First-principles data

Q: What does optB88-vdW//rev-vdW-DF2 give for the reaction Cu(Me-amd)* → Cu(CH3NC(CH3)NCH2)* + H* on Al-terminated θ-CuAl2(001) precovered with 2.2 Me-amd per nm² (1.83 nm² cell, Me-amd: N,N'-dimethylacetamidinate) (remark: the same calculation in rev-vdW-DF2 missed its lab check on clean surfaces' barriers; the surface itself rearranges; it may split as it lands; the layer has a lower arrangement that the search missed; the layer rearranges into a higher form than its reference, and a lower one may exist)?
A: The activation barrier relative to the adsorbed reactant is 1.94 eV.

Q: What does r2SCAN+rVV10//rev-vdW-DF2 give for the reaction Ir(EtCp)(chd)* → Ir(chd)* + (EtCp)* on Ir(111) precovered with 5.6 NH per nm² (1.61 nm² cell, chd: 1,3-cyclohexadiene) (remark: the same calculation in rev-vdW-DF2 missed its lab check on clean surfaces' barriers; the layer rearranges into a lower form than its reference; counts from the reactant's rearranged layer; the top may be too high, as its layer is in a higher form than the reactant's; the search may have missed a lower arrangement of the layer; the path may rise further; only an estimate, as no saddle converged)?
A: The activation barrier relative to the adsorbed reactant is 1.64 eV.

Task: estimate the r2SCAN+rVV10//rev-vdW-DF2 result for cyclo[CCCHCHCH]* → cyclo[CCCCHCH]* + H* on Si/Ti-terminated Ti5Si3(0001) (remark: the same calculation in rev-vdW-DF2 missed its lab check; run without spin, with rev-vdW-DF2's change with spin added; the program warned about an electronic state).
Answer: activation barrier relative to the adsorbed reactant 1.36 eV

Task: estimate the r2SCAN+rVV10//rev-vdW-DF2 result for dissociation of adsorbed CO into C and O adatoms on the Al-terminated NiAl(100) surface (remark: the same calculation in rev-vdW-DF2 missed its lab check).
Answer: activation barrier relative to the adsorbed reactant 0.53 eV and transition-state energy referenced to the vapour-phase reactant -1.51 eV

Q: What does optB88-vdW//rev-vdW-DF2 give for the dissociation of adsorbed H2O into adsorbed OH and H on Rh(100) (remark: the same calculation in rev-vdW-DF2 missed its lab check)?
A: The activation barrier relative to the adsorbed reactant is 0.66 eV and the transition-state energy referenced to the vapour-phase reactant is 0.13 eV.

Task: estimate the r2SCAN+rVV10//rev-vdW-DF2 result for the bond-breaking step Si2H6* → SiH3SiH2* + H* on iodine-precovered molybdenum (110), 6.2 I nm⁻² (1.12 nm² cell) (remark: the same calculation in rev-vdW-DF2 missed its lab check on clean surfaces' barriers; it may split as it lands; the saddle is mainly another motion than the bond's breaking; a reactant or product has no intact minimum).
Answer: activation barrier relative to the adsorbed reactant 0.09 eV

Q: What does RPBE//rev-vdW-DF2 give for the loss of one H atom from adsorbed SiHI to the Co/Si-terminated CoSi2(110) surface, leaving SiI* and H* (remark: the top lies below the separated reactants or products)?
A: The activation barrier relative to the adsorbed reactant is -0.04 eV.

Q: What does r2SCAN+rVV10//rev-vdW-DF2 give for CH3OH* → CH3O* + H* on Ru(10-15) at a p-cymene precoverage of 0.6 nm⁻² (1.69 nm² cell, cymene: p-cymene) (remark: the same calculation in rev-vdW-DF2 missed its lab check on clean surfaces' barriers; the search may have missed a lower arrangement of the layer)?
A: The activation barrier relative to the adsorbed reactant is 0.60 eV and the activation energy of the reverse reaction from the separately adsorbed products is 1.71 eV.

Q: What does r2SCAN+rVV10//rev-vdW-DF2 give for the splitting of surface-bound MoF6 into adsorbed MoF5 and one fluorine adatom on the silicon-terminated (112) face of tetragonal MoSi2 precovered with 6.5 chlorine atoms per square nanometer (1.24 nm² cell) (remark: the same calculation in rev-vdW-DF2 missed its lab check on clean surfaces' barriers; the surface itself rearranges; the layer rearranges into a higher form than its reference, and a lower one may exist; may include a further rebuilding of the surface)?
A: The activation barrier relative to the adsorbed reactant is 0.21 eV.

Task: estimate the RPBE//rev-vdW-DF2 result for the reaction cyclo[CH(SiI2)CHCHCHCH]* → cyclo[CH(SiI)CHCHCHCH]* + I* on Si-terminated ZrSi2(021) (axes c < a < b) (remark: the saddle is mainly another motion than the bond's breaking; the top lies below the separated reactants or products).
Answer: activation barrier relative to the adsorbed reactant -0.01 eV

Task: estimate the r2SCAN+rVV10//rev-vdW-DF2 result for the NiSi(010) surface step CH3CH(CH2)NCHCH(ad) → CH3CH(CH)NCHCH(ad) + H(ad) (Ni/Si-terminated, cell edges b < a < c) (remark: the same calculation in rev-vdW-DF2 missed its lab check).
Answer: activation barrier relative to the adsorbed reactant 1.37 eV

Q: What does r2SCAN+rVV10//rev-vdW-DF2 give for the splitting of surface-bound SiHCl3 into adsorbed SiHCl2 and one chlorine adatom on the silicon-terminated (10-12) face of NbSi2 precovered with 16.3 fluorine atoms per square nanometer (1.53 nm² cell) (remark: the same calculation in rev-vdW-DF2 missed its lab check on clean surfaces' barriers; the surface itself rearranges; the layer has a lower arrangement that the search missed; the barrier may be too high, as the path starts above the reactants' lowest state; the layer rearranges into a higher form than its reference, and a lower one may exist; may include a further rebuilding of the surface)?
A: The activation barrier relative to the adsorbed reactant is 4.46 eV.

Task: estimate the rev-vdW-DF2 result for the splitting of surface-bound SiH2Cl2 into adsorbed SiH2Cl and one chlorine adatom on the silicon-terminated (112) face of tetragonal WSi2 precovered with 18.5 tungsten atoms per square nanometer (1.24 nm² cell) (remark: this method missed its lab check on clean surfaces' barriers; the surface itself rearranges; an adsorbed state may be short-lived; it may split as it lands; the layer is metastable; only an estimate, as no saddle converged; further bonds break past the saddle).
Answer: activation barrier relative to the adsorbed reactant 0.05 eV

Task: estimate the rev-vdW-DF2 result for MoOI_ads → MoO_ads + I_ads on silicon-terminated Mo5Si3(110) (remark: this method missed its lab check).
Answer: activation barrier relative to the adsorbed reactant 1.58 eV

Task: estimate the r2SCAN+rVV10//rev-vdW-DF2 result for the reaction Ru(CO)4* → Ru(CO)3* + CO* on Al-terminated RuAl(100) precovered with 5.6 CH3 per nm² (1.07 nm² cell) (remark: the same calculation in rev-vdW-DF2 missed its lab check on clean surfaces' barriers; the layer rearranges into a higher form than its reference, and a lower one may exist).
Answer: activation barrier relative to the adsorbed reactant 0.10 eV, transition-state energy referenced to the vapour-phase reactant -2.04 eV and transition-state destabilization relative to the clean surface, both energies referenced to the gas (positive = less stable) 1.11 eV

Task: estimate the rev-vdW-DF2 result for the reaction Hf(CH3O)(MeCp)* → Hf(CH3O)* + (MeCp)* on Hf/N-terminated HfN(100) (remark: this method missed its lab check).
Answer: activation barrier relative to the adsorbed reactant 2.04 eV